We ran r2SCAN+rVV10 on NbNi2TeSe2 (P21/m, #11) and found that its colour CIELAB (L*) is 71, its colour CIELAB (a*) is -1, its colour CIELAB (b*) is -2 and its colour CIELAB (C*) is 2.
When L10 PdCd is calculated with r²SCAN, the colour CIELAB (L*) is 79, the colour CIELAB (a*) is 4, the colour CIELAB (b*) is 5 and the colour CIELAB (C*) is 6.
When Sc3Cu7Zn2 intermetallic (R-3m, #166) is calculated with r²SCAN, the colour CIELAB (L*) is 81, the colour CIELAB (a*) is 0.00, the colour CIELAB (b*) is 17 and the colour CIELAB (C*) is 17.
We ran r²SCAN on Pd3In (Pmmn) and found that its colour CIELAB (L*) is 82, its colour CIELAB (a*) is 0.00, its colour CIELAB (b*) is 5 and its colour CIELAB (C*) is 5.
We ran r²SCAN on YbCd (Pm-3m) and found that its colour CIELAB (L*) is 75, its colour CIELAB (a*) is 3, its colour CIELAB (b*) is 0.00 and its colour CIELAB (C*) is 3.
When Pd5In2Bi intermetallic (I4/mmm, #139) is calculated with r²SCAN, the colour CIELAB (L*) is 80, the colour CIELAB (a*) is 1, the colour CIELAB (b*) is 8 and the colour CIELAB (C*) is 8.
When La4AgGeN (Cmcm, #63) is calculated with r²SCAN, the colour CIELAB (L*) is 73, the colour CIELAB (a*) is 1, the colour CIELAB (b*) is 2 and the colour CIELAB (C*) is 2.
We ran r²SCAN on BaPt2Ga2 intermetallic (Fddd, #70) and found that its colour CIELAB (L*) is 73, its colour CIELAB (a*) is 3, its colour CIELAB (b*) is 3 and its colour CIELAB (C*) is 4.
We ran r²SCAN on Ni9GeAs2 (P4/mmm, #123) and found that its colour CIELAB (L*) is 85, its colour CIELAB (a*) is 0.00, its colour CIELAB (b*) is 10 and its colour CIELAB (C*) is 10.
We ran r²SCAN on Sr2In7Sn (P-4m2) and found that its colour CIELAB (L*) is 82, its colour CIELAB (a*) is -1, its colour CIELAB (b*) is -7 and its colour CIELAB (C*) is 7.
We ran r²SCAN on AuSn (Cmcm) and found that its colour CIELAB (L*) is 91, its colour CIELAB (a*) is 2, its colour CIELAB (b*) is 8 and its colour CIELAB (C*) is 8.
We ran r²SCAN on La2Ni4CuGa3 (P-4m2) and found that its colour CIELAB (L*) is 82, its colour CIELAB (a*) is -2, its colour CIELAB (b*) is 9 and its colour CIELAB (C*) is 9.